DFT results

G0W0+BSE run on MgSiO3 (space group R32), at 8 GPa finished: n(589 nm) with excitonic effects = 1.732 [experiment: MgSiO3 (phase not stated) at ambient pressure: refractive index = 1.65 (at 589 nm)]
HSE06+BSE run on triclinic Na2CdZn3AlGaS8 (space group P1) finished: n(589 nm) with excitonic effects = 2.443
HSE06+BSE run on trigonal LaPbSbO6 (space group P312), lattice fixed to that of LaSnSbO6 finished: n(589 nm) with excitonic effects = 2.059
G0W0+BSE run on orthorhombic ScZnGaO4 (space group Imma) finished: n(589 nm) with excitonic effects = 2.048